Crystal; Space group; Case; Functional; Remark; Result
InGaSeTe; P3m1; -1% biaxial strain in the (0001) plane; HSE06+D3; -; calculated electronic band gap 1.06 eV
GeSiO4; Cmmm; at 9 GPa; HSE06+BSE; -; BSE refractive index at 589 nm 1.908
Ca2Ni; I4/mcm, no. 140; in the Ca2Rh lattice; DFT-PBEsol; -; "electronic density of states near the Fermi level (within about 0.2 eV) 0.674 states/eV per atom; free-carrier plasma energy averaged over all directions 3.058 eV; free-carrier plasma energy in the ab plane 2.874 eV; free-carrier plasma energy in the c direction 3.397 eV; orientation-averaged ρλ product 20.37 10⁻¹⁶ Ω m²; basal-plane ρλ 23.65 10⁻¹⁶ Ω m²"
Ca3GaO; Pm-3m, no. 221; -; TM; -; volume per atom 21.7 Å³/atom
Si3Te4; R-3m; -; HSE03; doubtful; electronic density of states near the Fermi level (within about 0.2 eV) 0.416 states/eV per atom
AlAs2B3P2; Fmm2, no. 42; -; DFT (LDA); -; bulk modulus K 129 GPa
S8Tl2Zn5; I-4m2, no. 119; -; PET-OMat-S (machine-learned potential); -; "single-crystal elastic constant C44 33.12 GPa; Poisson's ratio νH in the Hill approximation 0.286; isotropic aggregate VP 4.076 km/s; aggregate shear-wave velocity VS 2.232 km/s; Debye temperature from elastic constants 261.3 K"
Lu2O6ScSn3; C2/m, no. 12; -; DFT (r2SCAN); -; lowest q = 0 optical phonon frequency ν_opt (minus sign if imaginary) 53.17 cm^-1
Sn2PbGeSe2Te2; Pm; -1.6% biaxial strain in the (001) plane; r2SCAN+rVV10; without LO-TO splitting; top zone-centre optical mode 196 cm^-1
MoPt2-type Pt2W; -; -0.75% strain applied along the [100] axis; r2SCAN+SOC; -; volume per atom 15.1 Å³/atom
Mo3CuAl2; Amm2; -; HSE12+SOC; -; calculated electronic band gap 0.00 eV
ε-NTa; P-62m, no. 189; -; DFT-PBEsol; -; electronic density of states near the Fermi level (within about 0.2 eV) 0.097 states/eV per atom